Calculated properties

| Compound | System | Functional | Remark | Shortest P–In bond length [angstrom] | d_max(P–In) [angstrom] | Surface–adsorbate P–O bond length [angstrom] |
|---|---|---|---|---|---|---|
| bare InP (110) substrate | surface P atom (bonded to 3 In, and to O of the adsorbate; 0.2 Å below the adsorbate-free surface's top heavy atom; one of 2 alike) beside intact adsorbed RuO4, coverage 0.68 per nm² | r2SCAN+rVV10 | partly dissociated, with a bond stretched by over 18%; at best metastable, as a reacted form is lower | 2.53 | 2.59 | 1.58 |